Computed values

r2SCAN+rVV10 run on C10H13BiCl2O2 (space group P-1) finished: CBM effective mass = 7.70 mₑ
r²SCAN run on La2Pt4SbAs3 (space group P-4m2) finished: absorption cross section per unit volume of a small sphere in water from 400 to 700 nm = 16 μm²/μm³, absorption cross section per unit volume of a small sphere in water from 700 to 1350 nm = 7.5 μm²/μm³